β-Si<sub>3</sub>N<sub>4</sub> (0001) face with 6.0 NH<sub>2</sub>/nm² plus 6.0 NH/nm², after 6.0/nm² of the NH<sub>2</sub> were swapped for Cl, one impact of a neutral 25 eV Ar atom, impinging along the normal, aimed 0.1 Å from the highest Si, with the line 1.00 Å from an Cl atom 1.7 Å over the top and 0.10 Å from an Si atom 0.1 Å under the top, surface at 0 K; r2SCAN molecular dynamics (remark: one trajectory, not a mean); greatest recoil energy of any of the slab's N atoms 2.39 eV; greatest recoil energy of any of the slab's H atoms 0.55 eV; greatest recoil energy of any of the slab's Cl atoms 11.01 eV